Simulation summary

[DFT (r2SCAN)] orthorhombic CdHgSe5Zn3 in #44, +1% (001) biaxial strain: electron effective mass = 0.09 mₑ
[rev-vdW-DF2] MgIn2S4 in R-3m: electron effective mass = 0.17 mₑ
[DFT (PBEsol)] tetragonal B2MgS4 in #87: electron effective mass = 0.60 mₑ
[v2-sregTM] tetragonal GaN4PZn2 in #82: electron effective mass = 0.29 mₑ
[DFT (PBEsol)] rhombohedral F6InIr in #166: electron effective mass = 1.23 mₑ
[DFT (LDA)] monoclinic IrPTe in #14: electron effective mass = 0.80 mₑ
[rev-vdW-DF2] tetragonal carbon diselenide in #136, under an applied pressure of 6 GPa: electron effective mass = 0.47 mₑ
[DFT (r2SCAN)] B-tantalum pentoxide, -2% (100) biaxial strain: electron effective mass = 1.99 mₑ
[MS-B86bl] BaTa2Se2S4 in Cm, at 2 GPa: electron effective mass = 1.13 mₑ
[DFT (PBEsol)] tetragonal Ca2Sb2SeSr2 in #139: electron effective mass = 0.26 mₑ
[DFT (PBEsol)] orthorhombic CdO4Pb2Zn in #44, under an applied pressure of 7.5 GPa: electron effective mass = 0.51 mₑ
[optB88-vdW] 4H-zinc sulfide, sheared by +3.6% between the [0001] and [1-100] axes: electron effective mass = 0.16 mₑ; vs lab value: unstrained ZnS (phase not stated): electron mass 0.28 m_e (at Γ)
[DFT (PBEsol)] trigonal AgCsF6Pt in #149, cell parameters taken from RbAgPtF6: electron effective mass = 2.90 mₑ
[DFT (PBEsol)] monoclinic Cd2S3TeZn2 in #8: electron effective mass = 0.11 mₑ
[DFT (r2SCAN)] In2HfBr2I4 in C2/m, +1.5% biaxial strain in the (100) plane: electron effective mass = 1.11 mₑ
[N12] triclinic C7H10NO5P in #2: electron effective mass = 2.99 mₑ